First-principles data

C4H10NO5Re in Pca21 (at 1 GPa) was studied in HSE06+D3, where its theoretical direct band gap equals 5.242 eV.
Within MN15, monoclinic KrF3 in P2_1/c (external pressure of 0.5 GPa) is found to have a theoretical direct band gap of 6.706 eV.
Within PBEsol, cubic TiSiO4 in F-43m is found to have a theoretical direct band gap of 4.367 eV.
rhombohedral KN3 in R-3m was studied in HSEsol, where its theoretical direct band gap equals 5.772 eV and its directionally averaged hole effective mass (harmonic mean) equals 2.121 m₀.
SiNH6F in R3m (at 1 GPa) was studied in B3PW91, where its theoretical direct band gap equals 7.033 eV and its 50th-percentile optical transition energy equals 12.54 eV.
Within LDA, GeO2 in Pa-3 is found to have a theoretical direct band gap of 1.013 eV. Measurements on GeO2 (rutile, P42/mnm) find a band gap of 4.68 eV.
Within LDA, monoclinic SbOCl3 in C2/m is found to have a theoretical direct band gap of 1.342 eV.
In2MoO6 in I-42m was studied in LDA, where its theoretical direct band gap equals 2.612 eV.
Within optB88-vdW, Mg2V2O7 in C2/m is found to have a theoretical direct band gap of 2.658 eV.
monoclinic CsAgAu2Se2 in C2/m ((001)-plane biaxial strain: +1.6%, cell clamped out of plane) was studied in HSE06, where its theoretical direct band gap equals 3.045 eV, its directionally averaged hole effective mass (harmonic mean) equals 0.593 m₀, its strain energy equals 1.255 meV per atom and its mean in-plane stress (negative in compression) equals 0.377 GPa.
monoclinic MgHg3S2TeSe in Pm was studied in HSE06, where its theoretical direct band gap equals 0.436 eV.
monoclinic C7H3AtN4 in P2_1 (external pressure of 1.5 GPa) was studied in HSE06+D3(BJ), where its theoretical direct band gap equals 3.059 eV and its directionally averaged hole effective mass (harmonic mean) equals 1.008 m₀.
hexagonal Bi2Si3O9 in P6_3/m was studied in GW (G0W0@HSE06), where its theoretical direct band gap equals 6.059 eV.
orthorhombic C2N2Te3 in Pnma was studied in HSEsol, where its theoretical direct band gap equals 2.265 eV.
Within HSEsol, hexagonal Ga2Al3B3N8 in P-6m2 is found to have a theoretical direct band gap of 2.797 eV and a 50th-percentile optical transition energy of 8.794 eV.
Within HSE06+D3, monoclinic AlGa3S4Cl4 in Cm is found to have a theoretical direct band gap of 4.623 eV.
Within r²SCAN, orthorhombic Sc5Ga3N8 in Cmm2 is found to have a theoretical direct band gap of 1.491 eV.
Within r²SCAN, kesterite-type Cu2ZnSnS4 ((110)-plane biaxial strain: +2.4%, cell clamped out of plane) is found to have a theoretical direct band gap of 0.375 eV.
rhombohedral InSbS2 in R3m (ε_biax = +0.75% in the (0001) plane) was studied in r²SCAN, where its theoretical direct band gap equals 0.749 eV.
monoclinic C10H8I2N2Pt in C2/c (external pressure of 6 GPa) was studied in HSE06+D3(BJ), where its theoretical direct band gap equals 2.158 eV.
cubic LaOH in F-43m was studied in r²SCAN, where its theoretical direct band gap equals 4.153 eV.
Within HSE06, tetragonal Ti2FePdSb2 in I-42d (external pressure of 2.5 GPa) is found to have a theoretical direct band gap of 1.367 eV.
orthorhombic Ba3ZrTi2O9 in Pmm2 (external pressure of 3 GPa) was studied in HSE06, where its theoretical direct band gap equals 3.964 eV.
Within HSE06+D3(BJ), tetragonal KCuBi2O2S2 in P-4m2 is found to have a theoretical direct band gap of 2.111 eV.
orthorhombic HgZnSeTe in Pmm2 was studied in PBEsol+D3(BJ)+U (remark: doubtful: the gap is so narrow that the bands may be crossed or inverted), where its theoretical direct band gap equals 0.057 eV.
Within PBEsol, orthorhombic InAl3P4 in Amm2 (ε_biax = -1% in the (100) plane) is found to have a theoretical direct band gap of 1.411 eV.
Cs3H2F in I4/mmm was studied in evGW0@r2SCAN (remark: doubtful: differences from other cells or methods may come from unequal k-meshes, smearings or other settings), where its theoretical direct band gap equals 5.243 eV.
tetragonal Na2ZnGeTe4 in I-4 was studied in HSE06, where its theoretical direct band gap equals 2.090 eV and its directionally averaged hole effective mass (harmonic mean) equals 0.425 m₀.
monoclinic C2H8N2 in P2_1/c (external pressure of 2 GPa) was studied in HSE06+D3, where its theoretical direct band gap equals 6.042 eV.
tetragonal KTlCl4 in I4_1/a (ε_biax = +1.5% in the (100) plane) was studied in GW (G0W0@PBE), where its theoretical direct band gap equals 4.941 eV.
orthorhombic Al4Se4TeS in Pmm2 (ε_biax = -1.5% in the (100) plane) was studied in GW (G0W0@r2SCAN), where its theoretical direct band gap equals 3.835 eV.
Within HSE06, monoclinic RbZn2Br5 in C2 is found to have a theoretical direct band gap of 4.712 eV and a directionally averaged hole effective mass (harmonic mean) of 1.480 m₀.